DFT results

Task: estimate the PBE result for K2AgAuO4 (space group P-1) (remark: doubtful: the cell and its end members may not have kept one structure).
Answer: excess enthalpy over a mechanical mixture of P21/c KAgO2 and P21/c KAuO2 -2.885 meV/atom